First-principles data

## Cd2HgSTe2 in Imm2, (010) face, 8.9 Å thick layer
DFT (PBEsol) results
computed Eg (direct): 0.946 eV

## F3ISn2 in Cmcm
DFT (PBEsol) results
computed Eg (direct): 2.365 eV